DFT results

At the r2SCAN meta-GGA level, orthorhombic SrPd₂As (Pnma) shows an As quadrupolar coupling constant CQ (absolute value) of 65.2 MHz and a highest NQR transition frequency for As of 37.2 MHz.
According to r2SCAN+rVV10, triclinic C₁₀H₈N₂O₄S (P1̄) has an average Bader volume of C of 9.7 Å³, an average Bader volume of H of 5.2 Å³, an average Bader volume of O of 16.9 Å³, an average Bader volume of N of 9.7 Å³ and an average Bader volume of S of 23.8 Å³.